Ti2CoCu (space group P4/mmm); AM05 (remark: doubtful: it includes the strain energy of another functional's geometry); formation energy -0.21 eV/atom
BaPbZr2O6 (space group Cmcm, orthorhombic); MACE-MPA-0 (machine-learned potential); formation energy -2.98 eV/atom
Li6CdTl5 (space group P3m1, trigonal); GGA-PBEsol; formation energy -0.23 eV/atom
1T-VTe2 (space group P-3m1); PBE+D3(BJ); formation energy -0.29 eV/atom
Ga4PAs3 (space group Pmm2, orthorhombic); MACE-MPA-0+D3(BJ) (machine-learned potential); formation energy -0.34 eV/atom
CoIr3 (space group Pmmm, orthorhombic); MACE-MPA-0 (machine-learned potential); formation energy 0.02 eV/atom
Sr2MnO3Cl (space group P4/nmm, tetragonal), FM state; LDA (remark: doubtful: it includes the strain energy of another functional's geometry); formation energy -2.70 eV/atom
CdPtGe2O4 (space group Cm); rev-vdW-DF2; formation energy -0.90 eV/atom
SnGe2O6 (space group C222, orthorhombic); LDA (remark: doubtful: it includes the strain energy of another functional's geometry); formation energy -1.66 eV/atom
HfZrCl8 (space group P2, monoclinic); GGA-PBE (remark: doubtful: it includes the strain energy of another functional's geometry); formation energy -1.91 eV/atom
ZrWGe2Si2 (space group Amm2, orthorhombic); PET-OMat-S (machine-learned potential); formation energy -0.19 eV/atom
BaSrTiSnO6 (space group Pmmm, orthorhombic); r²SCAN (remark: doubtful: it includes the strain energy of another functional's geometry); formation energy -2.97 eV/atom